Simulation summary

orthorhombic TiBa2S3Se (space group Immm) was studied in SG4 (remark: doubtful: it includes the strain energy of another functional's geometry), where its ΔHf equals -1.72 eV per atom.

Within optB88-vdW, monoclinic HfCu2Se2S (space group P21/m) (remark: doubtful: it includes the strain energy of another functional's geometry) is found to have a ΔHf of -0.82 eV per atom.